Computed values

DFT (PBEsol) run on Si3CGe2 (space group Imm2, #44), +4.5% (001) biaxial strain, out-of-plane dimension fixed finished: mean nearest-neighbour (NN) spacing = 2.130 Å, minimum distance from C to its nearest neighbors = 1.941 Å, longest C bond length in the first coordination shell = 2.136 Å
DFT (PBE) run on ordered Ba0.5Sr0.5TiO3 (space group P4/mmm, #123), +2.4% (100) biaxial strain, out-of-plane dimension fixed finished: mean nearest-neighbour (NN) spacing = 2.179 Å, minimum distance from Ti to its nearest neighbors = 1.990 Å, longest Ti bond length in the first coordination shell = 2.092 Å
DFT (PBEsol) run on HfCoSi4 (space group Amm2), on the lattice of HfTiSi4 finished: mean nearest-neighbour (NN) spacing = 2.470 Å, average Co-site bond length (10 nearest neighbors) = 2.573 Å
DFT (PBE) run on AlGa5Sb6 (space group C222, #21), -4.5% (001) biaxial strain, out-of-plane dimension fixed finished: mean nearest-neighbour (NN) spacing = 2.611 Å, minimum distance from Al to its nearest neighbors = 2.619 Å, longest Al bond length in the first coordination shell = 2.619 Å
DFT (PBEsol) run on NiMgH2 (space group P4/mmm, #123), +3% (001) biaxial strain, out-of-plane dimension fixed finished: mean nearest-neighbour (NN) spacing = 1.831 Å, minimum distance from Ni to its nearest neighbors = 1.675 Å, longest Ni bond length in the first coordination shell = 1.675 Å
DFT (PBEsol) run on Mn3GaN (space group Pm-3m), +1.6% biaxial strain in the (001) plane, other dimensions held finished: mean nearest-neighbour (NN) spacing = 2.034 Å, minimum distance from N to its nearest neighbors = 1.863 Å, longest N bond length in the first coordination shell = 1.893 Å
DFT-LDA run on ordered In0.75Al0.25P0.25As0.75 (space group R3m, #160), +1.5% (0001) biaxial strain, out-of-plane dimension fixed finished: mean nearest-neighbour (NN) spacing = 2.537 Å, minimum distance from P to its nearest neighbors = 2.538 Å, longest P bond length in the first coordination shell = 2.569 Å
DFT (PBEsol) run on ordered Ge0.25Si0.75 (space group Pmn2_1, #31), +3% (010) biaxial strain, out-of-plane dimension fixed finished: mean nearest-neighbour (NN) spacing = 2.396 Å, minimum distance from Ge to its nearest neighbors = 2.432 Å, longest Ge bond length in the first coordination shell = 2.451 Å
DFT (PBE) run on SnCuO2, sheet, +3% uniaxial strain in its plane, at right angles to a shortest lattice vector finished: mean nearest-neighbour (NN) spacing = 2.029 Å, vertical height h between the lowest and highest atoms = 1.518 Å, minimum distance from O to its nearest neighbors = 1.933 Å, longest O bond length in the first coordination shell = 2.003 Å, resulting in-plane strain in the transverse direction = -1.619 %
DFT (PBE) run on GaSc4Al2N7 (space group I4mm), +2.25% biaxial strain in the (110) plane, other dimensions held finished: mean nearest-neighbour (NN) spacing = 2.109 Å, minimum distance from N to its nearest neighbors = 1.994 Å, longest N bond length in the first coordination shell = 2.449 Å
DFT (PBE) run on Sn2W (space group P6_422, #181), lattice parameters set to CrSn2 values finished: mean nearest-neighbour (NN) spacing = 3.023 Å, average W-site bond length (10 nearest neighbors) = 3.070 Å
DFT (PBE) run on Al5Y2BN8 (space group P3m1, #156), lattice parameters set to Sc2Al5BN8 values finished: mean nearest-neighbour (NN) spacing = 1.846 Å, average Y-site bond length (4 nearest neighbors) = 2.135 Å
DFT (PBEsol) run on magnesium monosulfide (space group P6_3mc, #186), +3% (0001) biaxial strain, out-of-plane dimension fixed finished: mean nearest-neighbour (NN) spacing = 2.482 Å, minimum distance from Mg to its nearest neighbors = 2.474 Å, longest Mg bond length in the first coordination shell = 2.502 Å
DFT (PBEsol) run on CuO, sheet finished: mean nearest-neighbour (NN) spacing = 1.924 Å, vertical height h between the lowest and highest atoms = 0.514 Å, unit-cell parameter a = 3.813 Å, average Cu-site bond length (4 nearest neighbors) = 1.924 Å
DFT (PBE) run on CsNaCl2 (space group Cmcm), on the lattice of CsInCl2 finished: mean nearest-neighbour (NN) spacing = 2.999 Å, average Na-site bond length (5 nearest neighbors) = 2.915 Å
DFT (PBE) run on HfZr2TiO8 (space group Cm), +2.25% uniaxial strain along [100], other dimensions held finished: mean nearest-neighbour (NN) spacing = 2.029 Å, minimum distance from O to its nearest neighbors = 1.928 Å, longest O bond length in the first coordination shell = 2.281 Å